With DFT-r2SCAN, we obtain for Cu2 Ni4 P6 Sr3 [Immm] an incompressibility of 85 GPa.